DFT results

Within hybrid DFT (HSE06), a Si dangling bond (backed by three C) with added O near the interface of nitrided SiO2 on the polar faces of 4H-SiC (nitrided SiO₂/4H-SiC interface 1 (Si face, (0001)), 0.7 Å into the 4H-SiC) (remark: one site in one model; shallow levels aren't counted; a lower structure may be missing; the passivant also bonds to other atoms) is found to have a stable net charge throughout the forbidden gap of the 4H polytype of SiC of -1 e.